Simulation summary

compound & space group & case & functional & remark & result \\
\hline
V atom dissolved interstitially in amorphous SiO$_{2}$ & - & +1 charge state, average over supercells & r²SCAN & this method missed its lab check; a learned potential made the glass & diffusion barrier for 10 Å of travel starting at the global-minimum site 0.80 eV \\
gaseous PbBr3 & - & name: lead tribromide & binary-encounter-Bethe (BEB) theory on Hartree-Fock orbitals with an ωB97M-V threshold & not checked against measurements; too low, as an outer core shell is left out & electron collisional ionisation rate coefficient in a Maxwellian plasma with kT_e = 2 eV 4.5e-16 m³/s; electron collisional ionisation rate coefficient in a Maxwellian plasma with kT_e = 3 eV 3.9e-15 m³/s; electron collisional ionisation rate coefficient in a Maxwellian plasma with kT_e = 5 eV 2.6e-14 m³/s; electron collisional ionisation rate coefficient in a Maxwellian plasma with kT_e = 10 eV 1.2e-13 m³/s \\
adsorbed AsH$_{3}$ on the Si$_{0.5}$Ge$_{0.5}$(100)-2×1 surface with singly Cl-terminated dimers (one Cl per dimer atom) & - & adsorbed as the whole molecule, 0.82 per square nanometre & RPBE-D3//r2SCAN+rVV10 & not checked against measurements; one random arrangement of the alloy & E$_{slab}$+ads − E$_{slab}$ − E$_{ads}$,free -0.16 eV \\
non-crystalline In-Ga oxide of metal composition In:Ga = 3:1 & - & O atom (bonded to 4 In; 3.21 Å from the defect) at interstitial H (charge +1; as a hydroxyl; nearest metals In at 2.6 Å, In at 2.7 Å, In at 2.8 Å, Ga at 2.9 Å and In at 3.5 Å) & r²SCAN & such values missed their lab check; a learned potential made the glass & ¹⁷O quadrupolar coupling constant C_Q -3.06 MHz; η (EFG) 0.35 \\
Cu substituting for Al at the Σ5 (310)[001] symmetric tilt grain boundary in CsCl-type RuAl & - & substituting for Al 2.0 Å from the boundary plane, one solute atom per 0.84 nm² & r²SCAN & not checked against measurements & solute segregation energy, referenced to a substitutional site in bulk RuAl (negative values favour segregation) -0.62 eV \\
Ir & Fm-3m & randomly distributed N interstitials, N$_{defects}$/N$_{sites}$ = 12.0/100 & r2SCAN on PBEsol geometries & - & DOS at E$_{F}$ 0.86 states/(eV atom) \\
amorphous Si3N4 with 4.3 NH2 and 4.3 NH per nm², carrying the product of Mo(CO)6 → Mo(CO)5* + CO & - & H2 adsorbed, 1.16 nm² periodic slab model & r2SCAN+rVV10 & one patch of a glass that a learned potential made; the slab has a lower form & nearest-neighbour distance from the molecule's H to surface Si 3.17 Å; Q$_{Bader}$(adsorbate) 0.00 e \\
substitutional Zn on an Al site near the amorphous Al$_{2}$O$_{3}$/amorphous InGaZn$_{4}$O$_{7}$ interface & - & layer: amorphous InGaZn$_{4}$O$_{7}$, distance from interface 1: 0.4 Å, bonded atoms: 5 O & TASK & one site in one model; one charge is only metastable; the glass itself may hold the carrier; the same calculation in HSE06 missed its lab check & trap energy E$_{T}$ − E$_{V}$ for the 0/-1 transition, with respect to the a-InGaZn$_{4}$O$_{7}$ valence band -0.09 eV \\